According to r²SCAN-D4//ωB97X-D3(BJ), the gas-phase dissociative ionization e⁻ + GaH2(NMe2) → GaH(NMe2)⁺ + H + 2 e⁻ (remark: not checked against measurements) has a thermochemical threshold at 0 K of 10.05 eV. According to ωB97M-V//ωB97X-D3(BJ), the gas-phase ion-pair dissociation e⁻ + TiOBr → TiO⁺ + Br⁻ + e⁻ (remark: not checked against measurements) has a thermochemical threshold at 0 K of 7.55 eV. According to ωB97M-V//ωB97X-D3(BJ), the Ag⁻ + C₂H₄ channel in DEA to Ag(C₂H₄) in the gas phase (remark: not checked against measurements) has a thermochemical threshold at 0 K of -1.00 eV. At the B2GP-PLYP-D3(BJ)//ωB97X-D3(BJ) level, the gas-phase dissociative ionization e⁻ + TiCl4(OMe2) → TiCl3(OMe2)⁺ + Cl + 2 e⁻ (remark: not checked against measurements) shows a thermochemical threshold at 0 K of 10.23 eV. At the ωB97M-V//ωB97X-D3(BJ) level, the gas-phase dissociative electron attachment e⁻ + ZnMe(hfac) → ZnMe⁻ + hfac (hfac: hexafluoroacetylacetonato) (remark: not checked against measurements) shows a thermochemical threshold at 0 K of 3.65 eV. At the PBE0-D3(BJ)//ωB97X-D3(BJ) level, the gas-phase dissociative ionization e⁻ + TiF3Cl → TiF3⁺ + Cl + 2 e⁻ (remark: not checked against measurements) shows a thermochemical threshold at 0 K of 13.38 eV. According to B2GP-PLYP-D3(BJ)//ωB97X-D3(BJ), the EI fragmentation MgCl(NCO) + e⁻ → [NCO]⁺ + MgCl + 2e⁻ (gas phase) (remark: not checked against measurements) has a thermochemical threshold at 0 K of 16.51 eV. At the PBE0-D3(BJ)//ωB97X-D3(BJ) level, Br⁻ production by DEA to gas-phase SiCl₃Br with SiCl₃ as the neutral fragment (remark: not checked against measurements) shows a thermochemical threshold at 0 K of 0.57 eV. According to r²SCAN-D4//ωB97X-D3(BJ), the gas-phase dissociative electron attachment e⁻ + SiHMe2Cl → SiHMe2 + Cl⁻ (remark: not checked against measurements) has a thermochemical threshold at 0 K of 1.26 eV. According to r²SCAN-D4//ωB97X-D3(BJ), the gas-phase dissociative electron attachment e⁻ + In(NMe2) → In + NMe2⁻ (remark: not checked against measurements) has a thermochemical threshold at 0 K of 1.92 eV. At the CCSD(T)//ωB97X-D3(BJ) level, LaF⁺ formation from gas-phase LaF₂ (e⁻ + LaF₂ → LaF⁺ + F + 2e⁻) (remark: not checked against measurements) shows a thermochemical threshold at 0 K of 12.20 eV. At the PBE0-D3(BJ)//ωB97X-D3(BJ) level, the gas-phase dissociative ionization e⁻ + TaCl4(OEt) → TaCl3(OEt)⁺ + Cl + 2 e⁻ (remark: not checked against measurements) shows a thermochemical threshold at 0 K of 10.21 eV. According to B2GP-PLYP-D3(BJ)//ωB97X-D3(BJ), the gas-phase dissociative electron attachment e⁻ + MoF5(SMe) → MoF5⁻ + SMe (remark: not checked against measurements) has a thermochemical threshold at 0 K of -1.63 eV. At the r²SCAN-D4//ωB97X-D3(BJ) level, W(O)H⁺ formation from gas-phase W(O)H₂ (e⁻ + W(O)H₂ → W(O)H⁺ + H + 2e⁻) (remark: not checked against measurements) shows a thermochemical threshold at 0 K of 11.20 eV. At the ωB97M-V//ωB97X-D3(BJ) level, the formation of the weakly bound complex InH₃⁺ plus free PH₃ and 2 outgoing electrons by electron impact on gas-phase InH₃(PH₃) (remark: not checked against measurements) shows a thermochemical threshold at 0 K of 10.01 eV. At the PBE0-D3(BJ)//ωB97X-D3(BJ) level, the gas-phase dissociative electron attachment e⁻ + GeCl(NMe2) → Ge(NMe2) + Cl⁻ (remark: not checked against measurements) shows a thermochemical threshold at 0 K of 0.66 eV. According to B2GP-PLYP-D3(BJ)//ωB97X-D3(BJ), the gas-phase dissociative ionization e⁻ + IrCp(CO)(PMe3) → IrCp(PMe3)⁺ + CO + 2 e⁻ (remark: not checked against measurements) has a thermochemical threshold at 0 K of 9.21 eV. According to r²SCAN-D4//ωB97X-D3(BJ), the gas-phase ion-pair formation e⁻ + GeF4(PH3) → GeF3(PH3)⁺ + F⁻ + e⁻ (remark: not checked against measurements) has a thermochemical threshold at 0 K of 8.92 eV. At the PBE0-D3(BJ)//ωB97X-D3(BJ) level, the gas-phase dissociative ionization e⁻ + InH3(py) → InH2(py)⁺ + H + 2 e⁻ (py: pyridine) (remark: not checked against measurements) shows a thermochemical threshold at 0 K of 8.21 eV. At the r²SCAN-D4//ωB97X-D3(BJ) level, the gas-phase ion-pair formation e⁻ + GaCl2(OiPr) → GaCl(OiPr)⁺ + Cl⁻ + e⁻ (remark: not checked against measurements) shows a thermochemical threshold at 0 K of 8.09 eV. At the CCSD(T)//ωB97X-D3(BJ) level, the gas-phase dissociative electron attachment e⁻ + GeH2(AsH3) → GeH2⁻ + AsH3 (remark: not checked against measurements) shows a thermochemical threshold at 0 K of -0.43 eV. At the r²SCAN-D4//ωB97X-D3(BJ) level, the reaction SnH₂Cl(g) + e⁻ → SnH₂⁺(g, loosely bound complex) + Cl(g) + 2e⁻ (remark: not checked against measurements) shows a thermochemical threshold at 0 K of 10.86 eV. At the B2GP-PLYP-D3(BJ)//ωB97X-D3(BJ) level, the gas-phase dissociative ionization e⁻ + Pt(MeCp)Me → PtMe + MeCp⁺ + 2 e⁻ (remark: not checked against measurements; a ground state's spin is unsure) shows a thermochemical threshold at 0 K of 10.61 eV. At the CCSD(T)//ωB97X-D3(BJ) level, the gas-phase dissociative ionization e⁻ + IrMeF → IrF⁺ + CH3 + 2 e⁻ (remark: not checked against measurements; a ground state's spin is unsure) shows a thermochemical threshold at 0 K of 12.28 eV.